{"compound": "LaO(OH) (lanthanum oxyhydroxide)", "space_group": "P21/m, #11", "method": "r²SCAN", "1s orbital population per H atom (occupied states)": 0.3, "H 1s-band center vs. VBM (occupied states) [eV]": -5.37}
{"compound": "MgGa4Al4", "space_group": "I4/mmm", "method": "r²SCAN", "D(EF) [per eV per atom]": 0.36}
{"compound": "Ba2CaO3", "space_group": "P-3m1, #164", "method": "r²SCAN", "absolute value of the nuclear quadrupole coupling constant of calcium [MHz]": 2.40, "highest-frequency Ca NQR line [MHz]": 0.515}
{"compound": "ZrTa2Ru", "space_group": "Immm, #71", "method": "r²SCAN", "remark": "metallic, and in good metals electrons carry most of the heat", "B/G": 2.20, "vl [km/s]": 4.92, "transverse wave speed cT [km/s]": 2.62, "vm [km/s]": 2.93, "TD [K]": 334, "κph,min [W m⁻¹ K⁻¹]": 0.83}